W substituted for Co at the Σ3 (112)[1-10] STGB in cubic fluorite-type CoSi$_2$, 1.04 nm² per solute atom
functional: GGA-PBEsol
remark: not checked against measurements; the fracture surfaces are metastable; a lower, rearranged form isn't counted
solute-induced change in the work of separation per solute atom in the Rice-Wang model, solute staying where cleavage leaves it (negative = embrittling): 0.04 eV

O at the Ta Σ3 (111) symmetric tilt GB with [1-10] tilt axis (bcc), 0.76 nm² per solute atom
functional: r²SCAN
remark: only its sign was checked against measurements; the host has moments that may be an artifact
solute-induced change in the work of separation per solute atom in the Rice-Wang model, lowest-energy site on either fracture surface (negative = embrittling): -0.55 eV
change in the Griffith work of interfacial separation due to the solute (most stable site on either fracture surface): -0.12 J m⁻²

substitutional Sb on a Si site at the tetragonal MoSi$_2$(110)/bilayer-graphene coincidence interface, one solute in every 0.71 nm², 4:13 surface cells coincident, 13.9° twist, graphene lattice strained by 2.1% and 1.8%
functional: rev-vdW-DF2
remark: the same calculation in r2SCAN missed its lab check; an idealized interface, with no sites tried inside the graphene
Rice-Wang strengthening energy per solute atom (positive = strengthening, negative = embrittling), solute remaining on the MoSi$_2$ surface: -0.71 eV

Cu substituting for Ni at the (111) twin boundary in MnP-type NiSi, one solute atom per 1.14 nm²
functional: r²SCAN
remark: not checked against measurements; the cut leaves faces that lie above the crystal's plain ones
solute-induced change in the work of separation per solute atom in the Rice-Wang model, lowest-energy site on either fracture surface (negative = embrittling): -0.47 eV
change in the Griffith work of interfacial separation due to the solute (most stable site on either fracture surface): -0.07 J m⁻²
energy to transfer the solute from a substitutional site in bulk NiSi to its most stable site on either fracture surface: -1.01 eV

Al substituting for Si at the coincidence interface of tetragonal MoSi2(110) with β-Si3N4(0001), one solute atom per 0.53 nm², matched at 3:1 surface cells, rotated by 29.9°, Si3N4 strained by 3.1% and 2.8%
functional: RPBE
remark: the same calculation in r2SCAN missed its lab check; an idealized interface, with no sites tried inside the Si3N4; the fracture surfaces are metastable
Rice-Wang strengthening energy per solute atom (positive = strengthening, negative = embrittling), solute remaining on the MoSi$_2$ surface: -0.10 eV

Ar at the Σ13 (431)[-111] symmetric tilt grain boundary in bcc Mo, one solute atom per 1.01 nm²
functional: RPBE
remark: only its sign in r2SCAN was checked against measurements
solute-induced change in the work of separation per solute atom in the Rice-Wang model, solute staying where cleavage leaves it (negative = embrittling): -5.47 eV

In_Cu at the (211) twin boundary in θ-CuAl$_2$, 0.74 nm² per solute atom
functional: r²SCAN
remark: not checked against measurements; a lower, rearranged form isn't counted
solute-induced change in the work of separation per solute atom in the Rice-Wang model, lowest-energy site on either fracture surface (negative = embrittling): -1.83 eV
change in the Griffith work of interfacial separation due to the solute (most stable site on either fracture surface): -0.40 J m⁻²
energy to transfer the solute from a substitutional site in bulk CuAl$_2$ to its most stable site on either fracture surface: -2.24 eV

ruthenium segregated at the Mo(110)∥Si-terminated 3C-SiC(111) coincidence interface, areal solute density 1/0.84 nm⁻², commensurate 6:5 surface cells, θ = 19.5°, ε(SiC) = 2.3%, 0.2%
functional: r²SCAN
remark: this method missed its lab check; an idealized interface, with no sites tried inside the SiC; includes a transfer of charge that parted faces wouldn't have
Rice-Wang strengthening energy per solute atom (positive = strengthening, negative = embrittling), solute remaining on the SiC surface: 0.29 eV
change in Griffith work of interfacial separation due to the solute, per unit area, solute on the SiC free surface after cleavage: 0.06 J m⁻²

Ru_Co at the Si-terminated CoSi$_2$(111)/N-terminated WC-type TaN(0001) coincidence interface, areal solute density 1/0.86 nm⁻², commensurate 7:12 surface cells, θ = 10.9°, ε(TaN) = -2.2%, -2.2%
functional: RPBE
remark: the same calculation in r2SCAN missed its lab check; an idealized interface, with no sites tried inside the TaN; a lower structure may exist; the clean interface may be only metastable; the conductor would break within itself first; the fracture surfaces are metastable
Rice-Wang strengthening energy per solute atom (positive = strengthening, negative = embrittling), solute remaining on the TaN surface: 2.90 eV

Ag substituting for Al at the coincidence interface of Al-terminated θ-CuAl2(001) with two sheets of graphene, one solute in every 1.08 nm², 3:20 surface cells coincident, 15° twist, graphene lattice strained by 3.5% and -0.4%
functional: RPBE+D4
remark: the same calculation in r2SCAN missed its lab check; an idealized interface, with no sites tried inside the graphene; its dispersion energy is unsure; its electronic state is unsure
Rice-Wang strengthening energy per solute atom (positive = strengthening, negative = embrittling), solute remaining on the CuAl$_2$ surface: 0.11 eV

manganese substituting for aluminum at the coincidence interface of NiAl(110) with two graphene layers, one solute in every 1.04 nm², 9:20 surface cells coincident, 30° twist, graphene lattice strained by 0.8% and -1.2%
functional: r²SCAN+rVV10
remark: the same calculation in r2SCAN missed its lab check; an idealized interface, with no sites tried inside the graphene
Rice-Wang strengthening energy per solute atom (positive = strengthening, negative = embrittling), solute remaining on the NiAl surface: 0.00 eV
change in Griffith work of interfacial separation due to the solute, per unit area, solute on the NiAl free surface after cleavage: 0.00 J m⁻²

Cu substituted for Si at the coincidence interface of tetragonal MoSi$_2$(110) and the O-terminated α-quartz SiO$_2$(0001) surface, areal solute density 1/1.59 nm⁻², commensurate 9:7 surface cells, θ = 19°, ε(SiO$_2$) = 4.4%, 4%
functional: GGA-PBEsol
remark: the same calculation in r2SCAN missed its lab check; an idealized interface, with no sites tried inside the SiO2; the partner has distorted; the fracture surfaces are metastable; the conductor would break within itself first; the bare oxygen-rich face may have a lower form
Rice-Wang strengthening energy per solute atom (positive = strengthening, negative = embrittling), solute remaining on the MoSi$_2$ surface: -1.05 eV

Mn at the coincidence interface of Ru(0001) with two sheets of graphene, one solute atom per 0.82 nm², matched at 13:16 surface cells, rotated by 13.9°, graphene strained by -1% and -1%
functional: rev-vdW-DF2
remark: the same calculation in r2SCAN missed its lab check; an idealized interface, with no sites tried inside the graphene
W$_{sep}$(with solute) − W$_{sep}$(clean) per solute atom (Rice-Wang, solute on the graphene fracture surface): 4.02 eV

Al substituting for Mo at the coincidence interface of tetragonal MoSi2(110) with N-terminated WC-type TaN(0001), one solute atom per 0.71 nm², matched at 4:9 surface cells, rotated by 0.1°, TaN strained by 2.8% and 2.5%
functional: r²SCAN
remark: this method missed its lab check; an idealized interface, with no sites tried inside the TaN; a lower, rearranged form isn't counted; may not be fully relaxed; the host has moments that may be an artifact; the fracture surfaces are metastable
Rice-Wang strengthening energy per solute atom (positive = strengthening, negative = embrittling), solute remaining on the TaN surface: -1.81 eV
change in Griffith work of interfacial separation due to the solute, per unit area, solute on the TaN free surface after cleavage: -0.41 J m⁻²

magnesium on Mo sites in the tetragonal MoSi$_2$(110) / Ti-terminated TiN(111) coincidence interface, areal solute density 1/0.71 nm⁻², commensurate 4:9 surface cells, θ = 0.1°, ε(TiN) = 0.9%, 0.6%
functional: r²SCAN
remark: this method missed its lab check; an idealized interface, with no sites tried inside the TiN; the conductor would break within itself first
Rice-Wang strengthening energy per solute atom (positive = strengthening, negative = embrittling), solute remaining on the MoSi$_2$ surface: -1.69 eV
change in Griffith work of interfacial separation due to the solute, per unit area, solute on the MoSi$_2$ free surface after cleavage: -0.38 J m⁻²

Co_Mo at the coincidence interface of tetragonal MoSi$_2$(110) with 3C-SiC(111) terminated by Si, areal solute density 1/0.71 nm⁻², commensurate 4:9 surface cells, θ = 0.1°, ε(SiC) = -2%, -2.3%
functional: r²SCAN
remark: this method missed its lab check; an idealized interface, with no sites tried inside the SiC; includes a transfer of charge that parted faces wouldn't have
Rice-Wang strengthening energy per solute atom (positive = strengthening, negative = embrittling), solute remaining on the SiC surface: 2.06 eV
change in Griffith work of interfacial separation due to the solute, per unit area, solute on the SiC free surface after cleavage: 0.47 J m⁻²

Sb at the coincidence interface of Mo(110) with TiN(001), one solute atom per 0.84 nm², matched at 12:10 surface cells, rotated by 26.2°, TiN strained by -1.9% and -4.1%
functional: RPBE
remark: the same calculation in r2SCAN missed its lab check; an idealized interface, with no sites tried inside the TiN; the fracture surfaces are metastable
Rice-Wang strengthening energy per solute atom (positive = strengthening, negative = embrittling), solute remaining on the TiN surface: 0.53 eV

Cl on the Ru site at the coincidence interface between RuAl(110) and O-terminated α-quartz SiO$_2$(0001), areal solute density 1/1.26 nm⁻², commensurate 10:6 surface cells, θ = 0°, ε(SiO$_2$) = 1.1%, -1%
functional: r²SCAN
remark: this method missed its lab check; an idealized interface, with no sites tried inside the SiO2; the partner has distorted; the host has moments that may be an artifact; the interface was relaxed in a higher electronic state; the conductor would break within itself first; the fracture surfaces are metastable; the bare oxygen-rich face may have a lower form
Rice-Wang strengthening energy per solute atom (positive = strengthening, negative = embrittling), solute remaining on the RuAl surface: -0.07 eV
change in Griffith work of interfacial separation due to the solute, per unit area, solute on the RuAl free surface after cleavage: -0.01 J m⁻²

C54 TiSi$_2$(001)/bilayer-graphene coincidence interface with Ni at a substitutional Si site, area per solute 0.59 nm², surface cells matched 1:4, θ = 0.1°, ε$_{graphene}$ = -2.8% and -3.4%, a < b < c convention
functional: RPBE+D4
remark: the same calculation in r2SCAN missed its lab check; an idealized interface, with no sites tried inside the graphene; the fracture surfaces are metastable
Rice-Wang strengthening energy per solute atom (positive = strengthening, negative = embrittling), solute remaining on the TiSi$_2$ surface: 0.23 eV

Sb substituting for Si at the coincidence interface of Pnma NiSi(010) with Ta-terminated WC-type TaN(0001), one solute atom per 1.42 nm², matched at 5:19 surface cells, rotated by 7.4°, TaN strained by 3.5% and -3%
functional: r²SCAN
remark: this method missed its lab check; an idealized interface, with no sites tried inside the TaN; the host has moments that may be an artifact; the conductor would break within itself first
Rice-Wang strengthening energy per solute atom (positive = strengthening, negative = embrittling), solute remaining on the NiSi surface: -1.81 eV
change in Griffith work of interfacial separation due to the solute, per unit area, solute on the NiSi free surface after cleavage: -0.20 J m⁻²

Cu at the W Σ3 (111) symmetric tilt GB with [1-10] tilt axis (bcc), 0.70 nm² per solute atom
functional: RPBE
remark: only its sign in r2SCAN was checked against measurements
solute-induced change in the work of separation per solute atom in the Rice-Wang model, lowest-energy site on either fracture surface (negative = embrittling): -0.72 eV

Ti_Si substitutional defect at the coincidence-site-lattice interface of Si-terminated CoSi$_2$(111) and Ru(0001), one solute per 0.86 nm² of interface, lattice-matched at 7:13 surface cells with a 5.2° twist, mismatch strain of 2% and 2% taken up by Ru
functional: RPBE
remark: the same calculation in r2SCAN missed its lab check; an idealized interface, with no sites tried inside the Ru; the conductor would break within itself first
Rice-Wang change in cleavage work per impurity atom (negative when embrittling), impurity left on the Ru side of the cleaved interface: 1.87 eV

interstitial fluorine at the coincidence interface of B20-structure CoSi(001) and Ru(0001), one solute per 0.96 nm² of interface, lattice-matched at 5:15 surface cells with a 11.6° twist, mismatch strain of 2.5% and -1.4% taken up by Ru
functional: RPBE
remark: the same calculation in r2SCAN missed its lab check; an idealized interface, with no sites tried inside the Ru; the interface was relaxed in a higher electronic state; the host has moments that may be an artifact; the conductor would break within itself first
Rice-Wang strengthening energy per solute atom (positive = strengthening, negative = embrittling), solute remaining on the CoSi surface: -4.00 eV

Ni at the Σ13 (431)[-111] symmetric tilt grain boundary in fcc Cu, 0.98 nm² per solute atom
functional: GGA-PBEsol
remark: only its sign in r2SCAN was checked against measurements
solute-induced change in the work of separation per solute atom in the Rice-Wang model, lowest-energy site on either fracture surface (negative = embrittling): -0.01 eV